First-principles data

* HfZrS2Se2 (space group P3m1), point defect In(Hf), biaxial ε_∥ = +2.4% on (0001), 25% In: PBE+D3(BJ) calculated widest gap near the Fermi level 0.336 eV, calculated gap between filled and empty levels 0.000 eV
* CuPt-ordered Ga2PAs (space group R3m), neutral Ga interstitial, 28-atom cell, from the pure elements: LDA (remark: doubtful: it includes the strain energy of another functional's geometry) formation energy 2.4 eV
* CsBi2 (space group Fd-3m), Mg substituting for Bi, 1 in 16: PBEsol substitution energy 0.3 eV
* Al3NO3 (space group R-3m), point defect C(N), sublattice concentration 1/4: PBE (remark: doubtful) net spin moment of the cell 1 μB
* SrF2 (space group Pnma), (010) surface, 7.5 Å film: LDA electron affinity 1.5 eV
* (11-20)-oriented wurtzite LiCl surface, film thickness 11.8 Å: PBE ionization energy 7.6 eV
* Mo2WAl (space group Imm2): PET-MAD-S 1.6 (machine-learned potential) volume 16 Å³/atom
* Ga3AlAs4 (space group P3m1), neutral point defect V(As) (site 1 of 4), 32 atoms per supercell, pure elements as reference: PBEsol formation energy 3.5 eV
* (11-20)-oriented HgCd2S2Se surface (space group P3m1), film thickness 6.3 Å: HSEsol calculated band gap 2.2 eV
* CuPt-ordered AlGaAs2 (space group R3m), neutral As-on-Al antisite, 28-atom cell, from the pure elements: r2SCAN (remark: doubtful: it includes the strain energy of another functional's geometry) formation energy 2.7 eV
* CrNbC2 (space group R-3m): r2SCAN+rVV10 density of states within about 0.4 eV of the Fermi level 0.381 states/eV per atom, spin polarisation near the Fermi level 27.38 %, largest spin moment on one atom 2.354 μB
* EuRu4P12 (space group Im-3), neutral point defect Ru(P), 34 atoms per supercell, pure elements as reference: r2SCAN (remark: doubtful: it includes the strain energy of another functional's geometry) formation energy 3.1 eV